DFT results

[HSE06] Ge5Te6 (R-3, #148): volume per atom = 31.4 Å^3/atom
[Boltzmann equation in r2SCAN+rVV10] SnHgAs2 (I-42d, #122) (remark: without scattering by electrons): lattice thermal conductivity anisotropy ratio κ_max/κ_min at 300 K (BTE, r2SCAN) = 1.03, lattice contribution to the thermal conductivity along the least conducting axis at 300 K, calculated by solving the BTE with the r²SCAN functional = 0.97 W m-1 K-1, average κL at 300 K (BTE, r2SCAN) = 1.00 W m-1 K-1
[r2SCAN with the coupling to phonons] Zr4BN2 (C2/m, #12): electronic specific heat coefficient γ calculated with r2SCAN = 8.06 mJ/(mol K²)
[HSE06, on the structure from r2SCAN+U, of the electrons alone, at long wavelengths] calcite-type FeBO3: birefringence = 0.069, refractive index n = 2.103; vs lab value: refractive index 2.1 (calcite type, single crystal, at 525 nm)